| formula | symmetry | system | functional | remark | result |
|---|---|---|---|---|---|
| bare Ir(111) | - | Cl atom (bonded to 3 Ir of the surface) of reacted SiMe2Cl2 (split into C2H6ClSi (on Ir) and Cl (on Ir)), coverage 0.98 per nm² | PBEsol ΔSCF on r2SCAN+rVV10 geometries | its lab check passed, but had no case like this; other products may be lower | core-level Cl 2p3/2 binding energy (from the Fermi level, calibrated to one measured line) 198.92 eV |
| wurtzite AlN with Y on 8.33% of the cation sites | - | stress-free, one quasi-random Al44Y4N48 cell, single domain | hybrid DFT (HSE06) | not checked against measurements | piezoelectric constant e33 1.74 C/m²; piezoelectric constant e31 -0.67 C/m²; piezoelectric constant e15 -0.34 C/m²; piezoelectric constant e31,f of a clamped film -1.29 C/m² |
| gaseous SiHBr2I | - | name: dibromoiodosilane | binary-encounter-Bethe (BEB) theory on Hartree-Fock orbitals with an ωB97M-V threshold | not checked against measurements | peak total electron-impact ionization cross section 15.8 Å²; electron energy at the peak of the ionization cross section 60 eV |
| β-silicon nitride | P6$_3$/m, no. 176 | point defect Ce$_{Si}$ | DFT (r2SCAN) | - | Bader charge of the Ce atom (defect charge +1) 2.13 e; Bader charge of the Ce atom (defect charge 0) 2.12 e; Bader charge of the Ce atom (defect charge -1) 1.87 e; Bader charge of the Ce atom (defect charge -2) 1.59 e |
| cadmium-doped zinc blende ZnO, 41.7 at.% on the cation sublattice | - | relaxed lattice parameters and positions (zero stress), one Zn$_{28}$Cd$_{20}$O$_{48}$ SQS, no configurational averaging | DFT (LDA) | not checked against measurements | energy relative to the wurtzite phase 8.9 meV per formula unit |
| IGZO | P2/m, no. 10 | point defect Rh$_{Ga}$, Ga and Zn ordered in rows, charge +1, spin 1/2, about Cs symmetry, nucleus: Ga with 4 O at 1.88 to 1.91 Å, 3.15 Å from the atom with the most spin | hybrid DFT (HSE06) | the sign means little, as η is near 1 | quadrupole coupling eQVzz/h of ⁶⁹Ga 8.08 MHz; field-gradient asymmetry η 0.94 |
| zirconium silicate | I4$_1$/amd, no. 141 | nearest-neighbor V$_{Si}$–H$_{i}$ pair, most stable configuration of each charge state | hybrid DFT (HSE06) | not checked against measurements | change in formation energy at a hydrostatic volume change of -1.5% (charge -3, Fermi level at the valence band top) 195 meV; change in formation energy at a hydrostatic volume change of +1.5% (charge -3, Fermi level at the valence band top) -224 meV; change in formation energy at -2% biaxial strain in the (001) plane (charge -3, Fermi level at the valence band top) 203 meV; change in formation energy at +2% biaxial strain in the (001) plane (charge -3, Fermi level at the valence band top) -310 meV; change in formation energy at -1% strain under uniaxial stress along [100] in the most favourable orientation (charge -3, Fermi level at the valence band top) 40 meV; change in formation energy at +1% strain under uniaxial stress along [100] in the most favourable orientation (charge -3, Fermi level at the valence band top) -77 meV |
| bare hexagonal La2O3(0001) | - | surface O atom (bonded to 3 La, and to Si of the adsorbate; 0.5 Å above the adsorbate-free surface's top heavy atom) beside the adsorbed product of the step SiMe3(NMe2) → SiMe3* + NMe2*, coverage 0.83 per nm² | HSE06 ΔSCF on r2SCAN+rVV10 geometries | its lab check passed, but had no case like this; the product may have lower forms; a little less sure, as it converged slowly | core-level O 1s binding energy (from the vacuum level of the adsorbate-free surface, calibrated to one measured line) 535.18 eV |
| silicon | - | bromine hopping between interstitial positions, path: the lowest for long-range travel, charge +1 | hybrid DFT (HSE06) | a change of spin could lower the barrier; a rival form or path lies close; the same calculation in r2SCAN missed its lab check | migration volume (positive if pressure raises the barrier) 3.2 Å³; slope of the migration barrier with tensile biaxial strain in the (001) plane (minimum over orientations) -75 meV/%; slope of the migration barrier with tensile biaxial strain in the (001) plane (maximum over orientations) 76 meV/%; slope of the migration barrier with tensile strain under uniaxial stress along [110] (minimum over orientations) -35 meV/%; slope of the migration barrier with tensile strain under uniaxial stress along [110] (maximum over orientations) 73 meV/% |
| Al$_7$N$_8$Sc | Cm, no. 8 | point defect Ti$_{Al}$, ordered alloy, Wyckoff position 2a, coordinated by 4 N at an average distance of 1.91 Å | r2SCAN with HSE06 band edges | this method missed its lab check on levels | zero phonon line (hole capture at charge 0) 3.76 eV; relaxation energy (hole capture at charge 0) 0.80 eV; mean phonon energy (hole capture at charge 0) 80 meV; lower bound on the Huang Rhys factor (hole capture at charge 0) 10.1; classical barrier to nonradiative capture (hole capture at charge 0) 2.73 eV; emission width at 300 K (hole capture at charge 0) 0.62 eV |
| dissociative electron attachment to gas-phase BCl$_2$(OH$_2$) yielding BCl(OH$_2$)⁻ + Cl | - | - | PBE0-D3(BJ)//ωB97X-D3(BJ) | not checked against measurements | thermochemical threshold energy at 0 K 3.43 eV |
| MgF2(110) | - | ligand transfer F* + Hacac → acac* + HF, which hands acac to a top Mg atom (originally bonded to 5 F), 1.58 nm² cell | r2SCAN+rVV10 | the product has a lower form | zero-point correction to the reaction energy (from the separated reactants to the separated products) -0.11 eV |
| amorphous InZnO_x (In/Zn = 1/3) | - | Zn atom (bonded to 5 O; 2.73 Å from the defect) at an O vacancy holding two H (charge +2; as one H on metal and a hydroxyl; the missing O was bonded to 1 In and 3 Zn; nearest metals Zn at 1.9 Å, Zn at 1.9 Å, In at 2.4 Å, Zn at 2.5 Å and Zn at 3.0 Å) | DFT (r2SCAN) | not checked against measurements; a learned potential made the glass; without the cell's charged background, about 0.2 eV higher per unit of positive charge; with the core hole its sign may differ | initial-state Zn 1s binding-energy shift (relative to its element's mean in the defect-free film) 0.12 eV; initial-state Zn 1s binding-energy shift (relative to the same atom without the defect) 0.33 eV |
| otherwise H-covered Ge(001)-2×1 under +1.5% in-plane strain | - | reaction Cl* + H* → HCl(g) (recombinative desorption) with one atom from each of two neighbouring top atoms that aren't dimerised (GeH-Cl and GeH-H), periodic surface cell, 2.64 nm² | r2SCAN+rVV10 | not checked against measurements | reaction energy (to the separated products) 0.59 eV; reaction energy (to the adsorbed products, before desorption) 0.43 eV; desorption energy of the gaseous product 0.16 eV |
| polar orthorhombic (Pca21) HfO2 with Nd on 6.25% of the cation sites and compensating vacancies on 1.56% of the O sites | - | stress-free, one quasi-random Hf30Nd2O63 cell, uniform polarization reversal with the polar and spacer layers swapping roles | r2SCAN+rVV10 | another path to the same state is lower; 4f levels left out | volume per cation site (at the transition state) 35.60 Å³; computed band gap (at the transition state) 3.98 eV |
| the aqueous cleavage of the Ga-O bond of GaF2(H2O)-OGa(OH)2(H2O) (a cluster model of Ga2O3) by acid hydrolysis with H3O⁺ | - | 3 further explicit waters, etchant at 1 mol/L, hydrolysis | ωB97M-V/SMD//B3LYP-D4 | this method missed its lab check; includes the metal's uptake of water; the metal may hold too few waters; forms with a further bridge, which can be much lower, were left out | Gibbs energy of the reactant complex relative to the separated reactants (25 °C) -29.0 kJ/mol; Gibbs energy of the transition state relative to the separated reactants (Ga-O breaks, 25 °C) 12.8 kJ/mol; Gibbs energy of the product complex relative to the separated reactants (25 °C) -1.4 kJ/mol |